Computed values

| crystal | space group | functional | ΔE$_{f}$ [eV atom⁻¹] |
|---|---|---|---|
| ZrAuGa | P6$_{3}$mc | r2SCAN meta-GGA | -0.70 |